First-principles data

Calculations on B2 NiAl ((110) biaxial strain, ε = +1.6%) with PBE yield a calculated electronic band gap of 0.0 eV. When unstrained NiAl (CsCl structure, Pm-3m) is measured, the band gap is 0 eV (metallic, no gap).
Calculations on CdTe (#181) with GW (G₀W₀@PBE) (remark: doubtful: the step to a band edge, which was taken from another method's bands, may not hold here) yield a calculated electronic band gap of 0.7 eV. Measurements on CdTe (phase not stated) find a band gap of 1.5 eV (bulk crystal).
Calculations on an ultrathin sheet of VSSe (in-plane εxx = εyy = +1%) with PBE+U yield a calculated electronic band gap of 0.2 eV.
With PBEsol, we obtain for ScTaTi₄ (#216) a calculated electronic band gap of 0.0 eV.
Calculations on Ba₂AgSb (#225) with HSE06@PBE yield a calculated electronic band gap of 0.5 eV.
Calculations on zinc-blende InP (#216) ((110) biaxial strain, ε = -1.2%) with vdW-DF-cx yield a calculated electronic band gap of 0.6 eV. As measured, unstrained InP (F-43m) has a band gap of 1.29 eV (298 K).
With PBE, we obtain for Pt₇NiGe₄Si₄ (#6) ((001) biaxial strain, ε = +1%) a calculated electronic band gap of 0.0 eV.
Calculations on Li₂HfWO₆ (#146) with HSE06@PBE yield a calculated electronic band gap of 4.9 eV.
Calculations on CsPbBr₂I (#47) (lattice parameters set to CsPbCl₂I values) with HSE06@PBE yield a calculated electronic band gap of 3.0 eV.
Calculations on ordered Hf₀.₅Zr₀.₅O₂ (#11) with PBEsol yield a calculated electronic band gap of 4.2 eV.
With PBEsol, we obtain for In₃NP₂ (#6) a calculated electronic band gap of 0.0 eV.
With PBEsol, we obtain for ordered Sn₀.₅Ge₀.₅ (#187) ((11-20) biaxial strain, ε = +3%) a calculated electronic band gap of 0.0 eV.